DFT results

[LDA] Hf0.5Zr0.5O2 in the tetragonal P42/nmc phase with 12.5% titanium substitution on the cation sublattice, lattice-matched to the polar phase's (001) plane under 0% biaxial strain, own minimum-energy orientation, cation disorder from a single Hf14Zr14Ti4O64 SQS (remark: not checked against measurements; the tetragonal cell is distorted, and is tetragonal only on average): mean optical permittivity = 5.51
[ωB97M-V/SMD//B3LYP-D4 with no outer waters] [Ni(C9H6NO)(H2O)4]+ in water, octahedral, triplet, ligand bound by 1 phenolic O and 1 ring N; ligand, in any protonation state: 8-hydroxyquinolinate: HOMO energy = -7.661 eV, LUMO energy (may be a diffuse state) = 0.218 eV, continuum solvation energy = -294.5 kJ/mol, dipole moment (about the center of mass) = 11.61 D
[r2SCAN with semicore states] amorphous In-Ga-Zn oxide (In:Ga:Zn = 1:2:1), Zn atom (bonded to 5 O at 1.95 to 2.33 Å), defect-free, quenched sample 1 (remark: such values missed their lab check; a learned potential made the glass): quadrupole coupling C_Q of ⁶⁷Zn = 14.9 MHz
[rev-vdW-DF2//r2SCAN+rVV10] amorphous Si3N4 with 4.3 NH2 and 4.3 NH per nm², reaction NH2* + tBuCOOH → O2CtBu* + NH3 (tBuCOOH = pivalic acid), 1.16 nm² cell (remark: not checked against measurements; its edge-sharing tetrahedra may be unusually reactive; one patch of a glass that a learned potential made; the slab has a lower form): reaction energy (from the separated reactants to the adsorbed products) = -0.93 eV, reaction energy (from the separated reactants to the separated products) = -0.59 eV, reaction energy (from the separated reactants to the separated products, with the surface annealed) = -0.72 eV, desorption energy of the gaseous product = 0.35 eV